* amorphous In-Ga-Zn-O (In:Ga:Zn = 2:1:3), O atom (bonded to 2 In and 2 Zn; 3.59 Å from the defect) at interstitial H (charge +1; as a hydroxyl; nearest metals Zn at 2.4 Å, Ga at 2.4 Å, In at 2.4 Å, Zn at 2.6 Å and In at 2.7 Å): r²SCAN (remark: such values missed their lab check; a learned potential made the glass; includes a lasting rearrangement of the glass) quadrupole coupling C_Q of ¹⁷O 6.17 MHz, field-gradient asymmetry η 0.29